Relaxed structures from a DFT study of the reaction Si-CH3 + HBr → Si-Br + CH4 of one molecule with one Si-CH3 bond in porous organosilicate glass (SiCOH) with two methyl groups to three Si (modelled as Si27C18O45H54)

They can include metastable forms, forms that only their symmetry keeps from distorting, and reference structures, such as a clean host or a free molecule. Many lattices were held, and may come from another functional. Learned potentials proposed many of the starting structures, and made any amorphous part.

A cell of the film with the gas or its products, at a minimum along the reaction's path (1 Br, 18 C, 55 H, 45 O and 27 Si atoms), relaxed in r2SCAN+rVV10:
146
Lattice="13.1147 -0.3886 -0.0922 -0.3884 13.3201 0.3641 -0.1153 0.3827 12.5071" pbc="T T T"
O 3.101 0.989 0.2
C 10.552 10.327 0.417
O 9.489 12.99 0.399
H 11.489 9.762 0.473
Si 10.86 12.139 0.504
O 0.761 5.021 0.695
Si 2.019 11.028 0.721
H 11.411 2.781 1.011
Si 7.972 13.016 0.99
O 8.038 1.201 1.144
Si 2.196 5.617 1.172
H 9.91 10.004 1.244
O 1.632 9.59 1.32
H 8.004 4.266 1.536
H 6.327 3.695 1.61
Si 3.12 0.33 1.668
H 3.366 3.547 1.756
O 1.876 7.02 1.91
O 2.457 12.052 1.899
O 11.66 12.543 1.863
C 7.277 3.73 2.154
O 4.57 0.566 2.323
C 3.077 4.457 2.292
H 4.447 8.669 2.287
O 7.929 11.982 2.25
Si 7.869 2.032 2.529
Si 2.024 8.515 2.477
H 6.731 9.2 2.54
O 2.003 1.038 2.592
H 3.987 4.912 2.698
H 2.432 4.158 3.125
H 7.121 4.304 3.073
C 3.727 8.824 3.098
O 12.648 10.553 3.245
O 9.289 2.05 3.317
Si 11.865 11.969 3.358
Si 5.578 0.209 3.538
O 6.805 1.253 3.496
H 8.217 9.17 3.502
C 7.187 9.544 3.472
H 3.85 9.851 3.462
O 0.906 8.687 3.648
Si 7.215 11.378 3.581
O 5.709 12.007 3.696
H 3.99 8.14 3.912
Si 1.249 1.084 4.018
H 11.25 6.312 4.039
O 10.455 11.729 4.091
O 0.717 2.576 4.336
H 6.639 9.099 4.307
O -0.405 13.403 4.342
Si 0.223 9.94 4.403
Si 9.864 1.982 4.841
O 11.306 2.722 4.829
H 9.836 7.022 4.848
O 8.009 11.85 4.918
O 4.85 0.362 4.963
H 2.74 6.141 5.022
C 10.792 6.514 5.013
O 2.241 0.638 5.203
O 1.359 10.78 5.195
O 10.087 0.436 5.285
O 12.223 8.97 5.322
Si 12.815 2.733 5.414
Si 9.54 12.167 5.372
H 10.595 5.548 5.488
H 8.504 3.851 5.671
O 0.072 4.674 5.787
Si 3.597 0.216 5.979
C 8.715 2.83 6.006
H 3.027 4.697 5.996
C 2.673 5.734 6.037
Si 11.903 7.547 6.048
H 7.763 2.292 6.072
H 2.436 8.388 6.342
O 0.223 7.208 6.43
Si 0.929 5.755 6.629
H 3.955 9.248 6.647
H 3.349 6.297 6.685
H 9.902 10.143 6.704
Si 2.019 10.753 6.683
H 12.762 0.682 6.801
O 3.071 11.982 6.799
C 10.003 11.219 6.871
C 12.993 1.741 6.957
H 9.145 2.891 7.011
C 2.907 9.161 6.953
H 11.047 11.413 7.143
H 3.869 2.327 7.219
H 0.9 2.2 7.438
C 3.859 1.26 7.466
O 11.195 7.895 7.47
H 12.318 2.116 7.734
O 0.783 10.974 7.726
H 9.378 11.508 7.722
H 4.814 1.019 7.944
H 2.871 8.825 7.994
H 3.061 1.087 8.196
O 0.877 5.391 8.219
H 4.735 10.148 8.93
Br 9.834 0.853 9.094
H 4.7 7.231 9.122
Si 11.527 7.938 9.06
Si 0.466 10.749 9.292
O 12.496 9.197 9.397
O 12.296 6.566 9.46
H 2.591 3.525 9.647
H 4.398 5.55 9.581
H 4.626 11.783 9.59
Si 0.506 6.045 9.654
H 9.42 8.985 9.728
H 9.313 7.218 9.803
C 4.678 10.723 9.858
O -0.131 12.123 9.917
C 4.552 6.558 9.975
C 9.962 8.075 10.008
O 1.842 10.369 10.035
H 10.791 0.426 10.086
H 3.988 2.525 10.102
O 1.735 6.974 10.154
H 5.605 10.561 10.415
C 3.146 3.105 10.492
H 5.476 6.557 10.561
O 1.341 0.905 10.681
O 0.222 4.826 10.663
Si 3.225 10.234 10.87
H 7.098 0.269 10.979
Si 3.124 7.13 10.99
H 3.551 3.931 11.086
H 10.156 8.108 11.084
Si 0.004 12.946 11.298
O 3.338 8.695 11.377
Si 2.068 2.077 11.56
O 11.641 13.018 11.717
H 10.967 2.814 11.814
H 6.89 11.901 11.832
H 9.934 10.455 11.985
Si 0.03 4.289 12.192
O 3.124 11.219 12.172
C 6.657 12.906 12.197
O 0.921 2.933 12.315
H 10.786 4.467 12.428
O 3.019 6.274 12.366
C 11.39 3.556 12.499
O 0.607 11.998 12.462
H 5.63 12.9 12.576

A cell of the film with the gas or its products, at a minimum along the reaction's path (1 Br, 18 C, 55 H, 45 O and 27 Si atoms), relaxed in r2SCAN+rVV10:
146
Lattice="13.1147 -0.3886 -0.0922 -0.3884 13.3201 0.3641 -0.1153 0.3827 12.5071" pbc="T T T"
O 9.855 0.108 -0.02
O 3.061 1.116 0.148
Si 10.765 12.483 0.411
O 0.889 5.226 0.482
Si 8.336 0.065 0.595
H 12.137 7.606 0.596
Si 1.975 11.176 0.683
H 11.42 3.208 0.805
Si 2.31 5.8 1.02
H 10.586 6.813 0.998
O 7.939 1.566 1.079
O 1.637 9.714 1.251
C 11.534 7.179 1.4
H 3.501 3.708 1.484
Si 3.03 0.478 1.624
H 6.283 4.054 1.674
H 7.969 4.597 1.716
O 1.968 7.144 1.847
O 11.519 12.62 1.827
H 12.083 6.354 1.857
O 2.388 12.195 1.877
H 6.734 9.623 2.032
C 3.161 4.562 2.08
H 11.335 7.955 2.142
O 4.451 0.746 2.323
C 7.208 4.028 2.259
H 4.446 8.923 2.293
O 7.993 12.41 2.259
Si 2.029 8.647 2.417
O 1.867 1.189 2.493
Si 7.767 2.3 2.523
H 4.035 4.993 2.58
H 2.479 4.178 2.846
H 8.218 9.439 2.975
C 7.184 9.801 3.013
C 3.701 9.011 3.092
O 12.616 10.632 3.144
H 7.022 4.533 3.212
O 9.187 2.246 3.31
Si 11.787 12.013 3.303
O 6.698 1.47 3.44
Si 7.205 11.589 3.425
Si 5.514 0.376 3.481
H 3.771 10.025 3.501
O 0.869 8.761 3.55
O 5.697 12.207 3.554
O 13.014 -0.236 3.808
H 6.637 9.216 3.756
Si 1.155 1.167 3.943
H 3.972 8.299 3.878
H 10.915 6.235 4.145
O 10.413 11.72 4.078
O 0.616 2.639 4.337
Si 0.132 9.979 4.305
H 2.373 6.216 4.552
Si 9.767 2.057 4.818
O 11.207 2.796 4.847
O 4.827 0.439 4.934
O 7.944 11.85 4.851
H 9.596 7.087 4.971
O 2.199 0.688 5.068
C 10.542 6.558 5.121
O 12.063 8.99 5.13
O 9.999 0.487 5.151
O 1.225 10.79 5.181
Si 9.465 12.206 5.315
Si 12.716 2.761 5.43
H 2.954 4.9 5.578
C 2.514 5.903 5.592
H 10.346 5.658 5.714
Si 3.529 0.273 5.893
H 8.448 3.855 5.86
O -0.021 4.681 5.87
H 7.653 2.281 6.042
Si 11.765 7.629 5.974
C 8.621 2.793 6.061
H 3.228 6.582 6.066
O 0.082 7.265 6.271
H 3.507 9.04 6.296
Si 0.894 5.871 6.462
H 12.666 0.638 6.702
Si 1.899 10.839 6.656
O 2.998 12.032 6.682
H 9.793 10.266 6.781
C 12.859 1.692 6.928
C 9.91 11.35 6.874
H 9.032 2.705 7.072
H 2.025 8.436 7.063
C 2.746 9.256 7.053
H 10.959 11.543 7.129
H 3.7 2.38 7.157
C 3.728 1.311 7.394
O 11.197 8.095 7.424
H 0.746 2.15 7.459
H 12.144 2.006 7.696
O 0.685 11.167 7.698
H 9.29 11.697 7.707
H 4.689 1.103 7.878
H 3.233 9.287 8.029
H 2.933 1.102 8.118
O 1.119 5.651 8.062
H 4.728 10.691 8.824
H 4.717 7.383 8.924
Si 11.568 8.047 9.006
O 12.388 6.672 9.284
Si 0.414 10.919 9.272
O 12.52 9.303 9.394
H 2.663 3.594 9.543
H 4.455 5.736 9.51
Si 0.649 6.233 9.5
H 9.389 7.223 9.735
H 4.546 12.232 9.665
C 4.613 6.771 9.827
H 9.467 8.994 9.826
C 4.647 11.152 9.811
O -0.243 12.259 9.908
C 10.028 8.071 10
O 1.829 10.62 9.981
H 4.033 2.584 10.056
O 1.8 7.211 10.079
H 5.585 10.975 10.346
C 3.19 3.185 10.41
H 5.559 6.818 10.375
O 0.395 4.966 10.461
O 1.342 1.014 10.609
Si 3.23 10.512 10.79
Si 3.218 7.382 10.862
H 7.011 0.521 10.969
H 3.593 4.022 10.992
H 10.254 8.012 11.069
O 3.441 8.956 11.203
Si -0.043 13.098 11.271
Si 2.068 2.197 11.473
H 11.011 3.126 11.632
O 11.641 13.267 11.709
H 6.961 12.179 11.842
Si 0.122 4.497 12.001
H 10.912 4.834 12.111
O 3.094 11.421 12.141
O 0.92 3.091 12.185
C 6.652 13.168 12.196
C 11.454 3.896 12.271
O 3.156 6.551 12.258
O 0.555 12.141 12.431
Br 10.027 10.754 12.64
H 5.635 13.085 12.596

A cell of the film after the reaction, with the volatile product taken out (1 Br, 17 C, 51 H, 45 O and 27 Si atoms), relaxed in r2SCAN+rVV10:
141
Lattice="13.1147 -0.3886 -0.0922 -0.3884 13.3201 0.3641 -0.1153 0.3827 12.5071" pbc="T T T"
O 9.843 0.021 -0.048
O 3.073 1.149 0.136
Br 10.235 10.302 0.222
Si 10.785 12.445 0.411
Si 8.333 -0.003 0.585
O 0.775 5.187 0.589
Si 1.999 11.179 0.661
O 7.951 1.509 1.046
H 11.412 3.007 0.952
Si 2.205 5.77 1.091
O 1.647 9.735 1.262
Si 3.078 0.486 1.602
H 3.361 3.685 1.645
H 6.222 3.957 1.627
H 7.888 4.56 1.592
O 2.455 12.203 1.834
O 11.538 12.657 1.82
O 1.883 7.16 1.851
H 6.719 9.592 2.094
C 7.168 3.981 2.177
C 3.06 4.579 2.201
O 4.511 0.753 2.281
H 4.454 8.782 2.286
O 7.997 12.367 2.266
Si 2.021 8.657 2.421
O 1.927 1.172 2.504
Si 7.785 2.277 2.473
H 3.959 5.019 2.646
H 2.392 4.256 3.007
H 8.209 9.409 3.028
H 6.999 4.505 3.123
C 3.714 8.96 3.073
C 7.179 9.778 3.069
O 9.216 2.274 3.242
O 12.65 10.694 3.165
Si 11.807 12.068 3.304
O 6.752 1.446 3.429
H 3.836 9.992 3.42
Si 5.543 0.379 3.467
Si 7.213 11.571 3.453
O 0.891 8.822 3.58
O 5.706 12.195 3.58
O 13.022 -0.167 3.803
H 6.633 9.204 3.823
Si 1.195 1.196 3.942
H 11.191 6.482 3.92
H 3.945 8.289 3.908
O 10.433 11.77 4.076
O 0.686 2.688 4.309
Si 0.2 10.071 4.331
H 9.777 7.183 4.732
Si 9.799 2.106 4.753
O 11.258 2.809 4.754
H 2.593 6.269 4.831
O 4.831 0.481 4.905
C 10.729 6.668 4.895
O 7.967 11.852 4.867
O 9.983 0.538 5.126
O 2.205 0.709 5.095
O 1.322 10.906 5.149
O 12.186 9.103 5.235
Si 9.483 12.251 5.313
Si 12.753 2.818 5.371
H 10.527 5.695 5.354
H 8.55 3.969 5.768
O -0.009 4.752 5.785
H 2.95 4.827 5.784
C 2.589 5.859 5.847
Si 3.558 0.328 5.899
Si 11.844 7.677 5.948
H 7.694 2.429 5.967
C 8.681 2.903 5.983
O 0.15 7.311 6.323
H 2.303 8.505 6.369
Si 0.881 5.874 6.536
H 3.295 6.429 6.456
H 3.86 9.319 6.594
Si 1.973 10.888 6.64
H 12.706 0.722 6.687
O 3.051 12.097 6.735
H 9.856 10.337 6.801
C 12.883 1.783 6.893
C 2.821 9.279 6.938
C 9.961 11.424 6.879
H 9.084 2.812 6.996
H 3.749 2.464 7.114
H 11.01 11.633 7.116
C 3.776 1.401 7.373
H 0.761 2.262 7.439
O 11.143 8.025 7.372
H 12.152 2.105 7.643
O 0.746 11.159 7.683
H 9.349 11.775 7.716
H 4.738 1.199 7.857
H 2.807 8.979 7.99
H 2.984 1.207 8.104
O 0.924 5.562 8.136
H 4.702 10.313 8.853
H 4.678 7.383 9.03
Si 11.487 8.069 8.962
Si 0.405 10.899 9.24
O 12.303 6.717 9.342
O 12.423 9.351 9.294
H 4.482 11.964 9.438
H 4.394 5.706 9.512
H 2.574 3.662 9.564
Si 0.514 6.205 9.567
H 9.276 7.301 9.65
H 9.382 9.071 9.718
C 4.599 10.923 9.755
C 4.546 6.72 9.892
C 9.924 8.141 9.917
O -0.191 12.262 9.889
H 3.968 2.661 10.024
O 1.769 10.49 9.993
O 1.73 7.129 10.104
H 5.53 10.847 10.324
C 3.127 3.244 10.411
H 5.477 6.733 10.467
O 1.33 1.036 10.614
O 0.21 4.979 10.564
Si 3.178 10.396 10.791
Si 3.129 7.294 10.92
H 6.991 0.402 10.965
H 3.533 4.072 11.002
H 10.123 8.092 10.992
O 3.341 8.862 11.297
Si -0.029 13.095 11.259
Si 2.045 2.221 11.482
O 11.637 13.225 11.688
H 10.95 2.994 11.77
H 6.928 12.074 11.886
Si 0.025 4.456 12.098
O 3.088 11.385 12.09
O 0.893 3.084 12.222
C 6.632 13.076 12.211
H 10.79 4.666 12.341
O 3.045 6.442 12.302
C 11.385 3.752 12.429
O 0.575 12.156 12.429
H 5.618 13.016 12.621

A cell of the film after the reaction, with the volatile product taken out (1 Br, 17 C, 51 H, 45 O and 27 Si atoms), relaxed in r2SCAN+rVV10:
141
Lattice="13.1147 -0.3886 -0.0922 -0.3884 13.3201 0.3641 -0.1153 0.3827 12.5071" pbc="T T T"
O 9.841 0.015 -0.057
O 3.054 1.151 0.118
Br 10.202 10.295 0.222
Si 10.777 12.432 0.397
Si 8.33 0.009 0.575
O 0.79 5.179 0.588
Si 2.002 11.178 0.642
H 11.386 3.062 0.929
O 7.969 1.529 1.026
Si 2.22 5.773 1.08
O 1.67 9.729 1.245
Si 3.076 0.489 1.583
H 3.404 3.697 1.619
H 6.293 4.023 1.603
H 7.976 4.578 1.572
O 1.896 7.157 1.848
O 2.447 12.207 1.815
O 11.546 12.651 1.796
O 4.52 0.754 2.242
C 7.238 4.019 2.155
C 3.093 4.585 2.179
H 6.731 9.598 2.156
H 4.473 8.771 2.267
O 7.976 12.384 2.26
Si 2.041 8.657 2.409
O 1.942 1.179 2.501
Si 7.809 2.3 2.452
H 3.988 5.034 2.623
H 2.433 4.251 2.987
H 7.081 4.548 3.101
C 3.737 8.956 3.056
H 8.216 9.44 3.103
C 7.184 9.808 3.129
O 12.649 10.692 3.148
O 9.234 2.267 3.232
Si 11.812 12.07 3.284
Si 5.542 0.421 3.449
O 6.746 1.49 3.394
H 3.866 9.989 3.399
Si 7.213 11.61 3.473
O 0.912 8.832 3.569
O 5.706 12.23 3.61
O 13.029 -0.166 3.781
Si 1.193 1.207 3.93
H 11.279 6.49 3.864
H 3.967 8.287 3.891
H 6.635 9.252 3.893
O 10.435 11.783 4.057
O 0.671 2.698 4.28
Si 0.218 10.083 4.315
Si 9.817 2.125 4.746
H 9.84 7.159 4.658
O 11.258 2.865 4.754
H 2.637 6.266 4.826
C 10.798 6.658 4.833
O 4.818 0.565 4.878
O 7.981 11.923 4.874
O 10.046 0.565 5.127
O 2.19 0.739 5.102
O 1.341 10.931 5.117
O 12.216 9.112 5.232
H 10.603 5.678 5.276
Si 9.509 12.282 5.306
Si 12.762 2.843 5.355
H 8.532 3.967 5.75
O 0.032 4.769 5.77
H 2.995 4.839 5.801
C 2.629 5.871 5.847
Si 3.56 0.365 5.882
H 7.695 2.416 5.942
Si 11.877 7.673 5.918
C 8.675 2.903 5.966
O 0.189 7.326 6.316
H 2.367 8.537 6.297
Si 0.918 5.888 6.529
H 3.331 6.453 6.451
H 3.904 9.368 6.585
Si 2.003 10.915 6.604
H 12.71 0.745 6.667
O 3.084 12.123 6.688
H 9.88 10.353 6.776
C 12.889 1.805 6.876
C 2.856 9.307 6.897
C 9.985 11.439 6.864
H 9.072 2.818 6.983
H 3.761 2.48 7.128
H 11.034 11.646 7.105
O 11.141 7.993 7.332
C 3.779 1.413 7.372
H 0.767 2.281 7.422
H 12.158 2.128 7.626
O 0.786 11.191 7.655
H 9.372 11.783 7.703
H 4.737 1.199 7.857
H 2.817 8.984 7.942
H 2.982 1.217 8.098
O 0.952 5.572 8.129
H 4.714 10.34 8.832
Si 11.498 8.063 8.918
H 4.672 7.374 9.002
O 12.454 9.338 9.218
Si 0.426 10.898 9.203
O 12.302 6.709 9.318
H 4.484 11.989 9.419
H 2.544 3.654 9.542
H 4.367 5.702 9.489
Si 0.525 6.216 9.554
H 9.278 7.339 9.626
H 9.417 9.107 9.68
C 4.608 10.948 9.734
C 4.536 6.714 9.866
C 9.943 8.17 9.884
O -0.189 12.244 9.867
H 3.945 2.668 10.017
O 1.783 10.488 9.967
O 1.725 7.158 10.096
H 5.54 10.877 10.303
C 3.096 3.245 10.395
H 5.47 6.715 10.436
O 1.311 1.026 10.6
O 0.23 4.991 10.556
Si 3.19 10.408 10.769
Si 3.132 7.307 10.902
H 6.996 0.425 10.952
H 3.49 4.08 10.983
H 10.149 8.126 10.957
Si -0.037 13.076 11.24
O 3.366 8.874 11.273
Si 2.019 2.217 11.466
H 10.929 3.046 11.747
O 11.621 13.192 11.662
H 6.917 12.093 11.874
Si 0.024 4.466 12.087
O 3.089 11.395 12.068
O 0.862 3.075 12.206
C 6.627 13.098 12.199
H 10.8 4.725 12.306
O 3.047 6.458 12.285
C 11.375 3.799 12.404
O 0.571 12.139 12.41
H 5.611 13.045 12.604

A cell of the film after the gas was taken out (18 C, 54 H, 45 O and 27 Si atoms), relaxed in r2SCAN+rVV10:
144
Lattice="13.1147 -0.3886 -0.0922 -0.3884 13.3201 0.3641 -0.1153 0.3827 12.5071" pbc="T T T"
C 11.532 3.174 0.022
O 3.118 0.985 0.204
C 10.508 10.324 0.393
O 9.45 12.988 0.358
H 11.445 9.76 0.463
Si 10.828 12.138 0.473
O 0.788 5.033 0.688
Si 2.037 11.016 0.712
Si 7.97 13.015 1.031
O 8.019 1.219 1.125
H 11.448 2.827 1.058
Si 2.228 5.615 1.168
H 9.861 10.009 1.22
O 1.668 9.574 1.312
H 7.898 4.276 1.435
H 6.237 3.669 1.554
Si 3.127 0.317 1.668
H 3.384 3.529 1.727
O 1.919 7.009 1.925
O 2.471 12.04 1.892
O 11.576 12.519 1.874
C 7.194 3.743 2.081
O 4.576 0.548 2.33
C 3.102 4.436 2.274
H 4.481 8.661 2.309
O 8.009 12.06 2.352
Si 7.833 2.072 2.495
Si 2.056 8.511 2.48
H 6.764 9.284 2.47
O 2.005 1.025 2.588
H 4.016 4.879 2.684
H 7.039 4.343 2.983
H 2.456 4.132 3.103
C 3.755 8.825 3.112
O 12.665 10.545 3.223
O 9.254 2.148 3.277
C 7.203 9.571 3.429
Si 11.849 11.942 3.353
O 6.801 1.284 3.492
H 8.228 9.184 3.461
H 3.875 9.854 3.469
Si 5.585 0.226 3.552
O 0.932 8.686 3.645
Si 7.251 11.396 3.631
O 5.748 12.031 3.74
H 4.007 8.146 3.934
Si 1.238 1.068 4.007
H 11.257 6.301 4.045
O 10.478 11.656 4.145
H 6.631 9.087 4.225
O 0.708 2.562 4.334
O -0.421 13.397 4.317
Si 0.239 9.939 4.389
Si 9.854 2.02 4.785
O 11.294 2.764 4.773
H 9.846 7.033 4.838
O 4.848 0.39 4.971
H 2.728 6.131 5.007
C 10.796 6.518 5.014
O 8.035 11.795 5
O 10.092 0.464 5.177
O 2.225 0.618 5.195
O 1.368 10.787 5.187
O 12.242 8.967 5.31
Si 12.791 2.729 5.392
Si 9.569 12.177 5.396
H 10.587 5.559 5.498
H 8.545 3.858 5.768
O 0.075 4.654 5.803
Si 3.586 0.22 5.977
H 7.75 2.293 6.011
C 8.718 2.804 6.008
H 3.028 4.69 5.98
C 2.672 5.726 6.023
Si 11.914 7.55 6.042
H 2.438 8.389 6.336
O 0.226 7.196 6.425
Si 0.933 5.746 6.63
H 3.958 9.247 6.636
H 12.673 0.647 6.723
H 3.352 6.293 6.663
Si 2.025 10.756 6.676
O 3.081 11.982 6.793
C 12.887 1.702 6.923
C 2.911 9.162 6.945
H 9.968 10.283 6.907
H 9.133 2.752 7.02
C 10.079 11.37 6.964
H 3.821 2.335 7.215
H 11.135 11.578 7.172
C 3.82 1.269 7.464
H 0.768 2.151 7.468
O 11.213 7.911 7.464
H 12.168 2.055 7.67
O 0.791 10.978 7.721
H 9.49 11.74 7.809
H 4.772 1.039 7.953
H 2.876 8.827 7.986
H 3.017 1.088 8.187
O 0.891 5.39 8.222
H 4.754 10.158 8.915
H 4.692 7.209 9.092
Si 11.544 7.943 9.056
Si 0.482 10.755 9.29
O 12.519 9.193 9.399
O 12.302 6.563 9.452
H 4.401 5.533 9.578
H 4.631 11.793 9.57
H 2.602 3.516 9.65
Si 0.513 6.042 9.656
H 9.456 9.017 9.735
H 9.307 7.253 9.759
C 4.695 10.735 9.842
O -0.116 12.123 9.918
C 4.556 6.547 9.955
C 9.974 8.088 9.994
O 1.866 10.372 10.019
H 3.996 2.508 10.097
O 1.741 6.97 10.162
H 5.625 10.584 10.396
C 3.159 3.091 10.492
H 5.487 6.558 10.531
O 1.348 0.896 10.695
O 0.223 4.823 10.664
Si 3.246 10.237 10.856
Si 3.14 7.128 10.981
H 3.57 3.915 11.086
H 10.158 8.088 11.072
Si -0.001 12.94 11.309
O 3.364 8.695 11.354
H 6.563 13.433 11.447
Si 2.079 2.068 11.564
O 11.653 13.008 11.736
H 11.006 2.774 11.883
H 9.9 10.438 11.961
H 6.827 11.782 12.027
Si 0.05 4.292 12.199
O 3.145 11.214 12.163
O 0.945 2.939 12.322
C 6.592 12.804 12.342
H 10.8 4.454 12.42
O 3.05 6.281 12.364
O 0.623 11.976 12.455
H 5.59 12.797 12.783

A cell of the film with the gas or its products, at a minimum along the reaction's path (1 Br, 18 C, 55 H, 45 O and 27 Si atoms), relaxed in r2SCAN+rVV10:
146
Lattice="13.1147 -0.3886 -0.0922 -0.3884 13.3201 0.3641 -0.1153 0.3827 12.5071" pbc="T T T"
O 9.884 -0.214 -0.051
O 3.086 1.037 0.153
H 11.33 9.783 0.332
C 10.418 10.39 0.316
Si 10.83 12.185 0.398
Si 8.386 -0.164 0.577
O 0.831 5.058 0.628
Si 2.036 11.045 0.655
H 11.457 2.924 1.044
O 8.069 1.356 1.061
Si 2.277 5.632 1.092
H 9.802 10.097 1.173
O 1.687 9.6 1.261
H 6.35 3.834 1.503
H 8.023 4.419 1.54
Si 3.086 0.365 1.613
H 3.438 3.545 1.646
O 1.988 7.03 1.845
O 2.434 12.087 1.833
O 11.627 12.51 1.786
C 7.267 3.86 2.1
C 3.147 4.447 2.196
H 4.519 8.713 2.244
O 7.969 12.169 2.237
O 4.536 0.599 2.268
H 6.753 9.384 2.289
Si 2.097 8.527 2.413
O 1.96 1.064 2.537
Si 7.856 2.159 2.458
H 4.054 4.888 2.621
H 2.491 4.136 3.016
H 7.057 4.406 3.025
C 3.79 8.864 3.047
O 12.693 10.499 3.111
O 9.257 2.175 3.281
H 8.22 9.27 3.273
C 7.192 9.649 3.255
Si 11.872 11.891 3.253
O 6.777 1.356 3.388
H 3.897 9.894 3.407
Si 5.566 0.295 3.473
Si 7.234 11.468 3.508
O 0.974 8.661 3.583
O 5.735 12.1 3.669
H 4.05 8.186 3.866
Si 1.187 1.063 3.956
H 6.628 9.14 4.04
O 10.482 11.57 4.003
H 11.189 6.259 4.053
O 0.574 2.522 4.287
Si 0.26 9.916 4.304
O -0.411 13.318 4.262
Si 9.836 1.952 4.784
O 4.843 0.475 4.9
O 11.208 2.805 4.897
H 2.723 6.147 4.949
H 9.814 7.052 4.851
O 8.044 11.824 4.874
O 10.213 0.395 5.035
C 10.756 6.521 5.024
O 2.21 0.667 5.137
O 1.375 10.785 5.098
O 12.252 8.954 5.218
Si 9.599 12.118 5.262
Si 12.748 2.725 5.405
H 10.537 5.586 5.55
H 7.63 1.986 5.846
O 0.09 4.644 5.761
Si 3.581 0.262 5.899
H 3.041 4.712 5.928
C 8.593 2.469 6.045
C 2.674 5.744 5.967
Si 11.914 7.563 5.995
H 8.441 3.553 6.058
H 2.409 8.393 6.349
O 0.221 7.196 6.369
H 3.956 9.247 6.485
Si 0.936 5.751 6.579
H 3.351 6.321 6.603
Si 2.047 10.782 6.579
O 3.103 12.01 6.667
H 12.647 0.665 6.769
H 9.895 10.21 6.779
C 10.074 11.288 6.828
C 12.915 1.713 6.938
C 2.934 9.194 6.874
H 8.93 2.148 7.037
H 11.142 11.432 7.024
H 3.797 2.347 7.192
C 3.807 1.274 7.413
H 0.827 2.126 7.41
O 11.252 7.981 7.42
O 0.823 11.023 7.631
H 12.265 2.11 7.726
H 9.515 11.697 7.676
H 4.763 1.04 7.894
H 2.975 8.926 7.933
H 3.008 1.069 8.134
O 0.902 5.409 8.174
H 9.066 3.642 8.504
Br 10.149 4.497 8.857
H 4.835 10.212 8.905
H 4.687 7.285 9.006
Si 11.599 8.006 9.006
Si 0.55 10.803 9.207
O 12.639 9.202 9.342
O 12.313 6.597 9.395
H 4.43 5.605 9.496
H 2.567 3.542 9.58
Si 0.526 6.074 9.602
H 9.343 7.419 9.747
H 9.575 9.176 9.702
H 4.822 11.811 9.658
O -0.093 12.152 9.831
C 4.571 6.623 9.871
O 1.961 10.481 9.915
C 4.799 10.736 9.864
H 3.97 2.558 10.047
C 10.05 8.224 9.965
O 1.752 7.004 10.102
C 3.124 3.136 10.43
H 5.507 6.65 10.438
H 5.702 10.479 10.424
O 1.35 0.916 10.631
O 0.219 4.867 10.616
Si 3.293 10.286 10.816
Si 3.154 7.172 10.913
H 7.037 0.369 10.968
H 3.521 3.972 11.016
H 10.25 8.228 11.04
Si 0.007 12.954 11.231
O 3.346 8.738 11.307
Si 2.05 2.104 11.502
O 11.656 13.014 11.647
H 6.869 12.007 11.832
H 10.96 2.888 11.874
H 9.749 10.537 11.91
Si 0.043 4.336 12.15
O 3.165 11.254 12.127
C 6.643 13.014 12.195
O 0.895 2.955 12.251
O 3.089 6.297 12.28
H 10.816 4.569 12.421
O 0.626 11.977 12.369
C 11.41 3.654 12.514
H 5.629 13.003 12.609
